Calculated properties

[r2SCAN+rVV10] Hf1 S2 Se8 Sn4 [P3m1, trigonal] (remark: doubtful: it includes the strain energy of another functional's geometry): formation enthalpy = -0.68 eV per atom
[r2SCAN+SOC] Ag2 Mg6 Pt1(101̄1) [P3̄m1, trigonal], 14.7 Å film: density of electronic states g(E) within roughly 0.2 eV on either side of the Fermi level = 0.381 states/eV per atom
[hybrid DFT (HSE06)] At1 Cs4 O5 [I4, tetragonal]: density of electronic states g(E) within roughly 0.4 eV on either side of the Fermi level = 0.270 states/eV per atom
[SCAN+rVV10] Co1 Na2 O4 Sn1 [P2/m, monoclinic], substitutional Cl on the O site (3-fold site), 1 in 16: total spin magnetic moment of the cell = 11.06 μ_B, max. atomic spin moment ms = 2.630 μ_B